Mg2 Ni3 P1 in R-3m; PBEsol + Boltzmann transport (remark: the same calculation in r2SCAN missed its lab check); phonon-limited electrical resistivity along a at 673 K: 59.4 uOhm cm; ρc(673 K), phonon-limited: 21.4 uOhm cm; phonon-limited electrical resistivity at 673 K, averaged over directions: 37.3 uOhm cm